At the HISS+SOC level, Pt2Ni2AgIrAl6 (space group I4mm) (remark: doubtful: the cell and its end members may not have kept one structure) shows a mixing energy relative to PtNiAgAl3 and PtNiIrAl3 in the P4mm structure of 31.49 meV atom⁻¹.